Simulation summary

DFT (PBEsol) predicts that NaN3 (space group R-3m) has a conduction-band effective mass of 1.48 m_0.
DFT (r2SCAN) gives Mg2GeO4 (space group Fd-3m) (+0.75% biaxial strain in the (001) plane) a conduction-band effective mass of 0.34 m_0.
DFT-LDA gives half-Heusler PdLuSb (space group F-43m, No. 216) (remark: doubtful: the gap is so narrow that the bands may be inverted) a conduction-band effective mass of 0.62 m_0.
DFT (PBEsol) predicts that LiBGeO4 (space group I-4) has a conduction-band effective mass of 0.58 m_0.
GLLB-SC gives rock-salt barium sulphide (+1.5% (111) biaxial strain) a conduction-band effective mass of 0.47 m_0.
rev-vdW-DF2 gives boron nitride (space group P-6m2, No. 187) a conduction-band effective mass of 0.83 m_0.
GLLB-SC predicts that indium(III) phosphide (ε = -2.25% along [001], all other strain components zero) has a conduction-band effective mass of 0.09 m_0. Measurements on unstrained InP (F-43m) find an electron mass of 0.077 m_e (at Γ).
PBEsol+U gives ordered Mg0.5Zn0.5Se (space group R-3m, No. 166) a conduction-band effective mass of 0.21 m_0.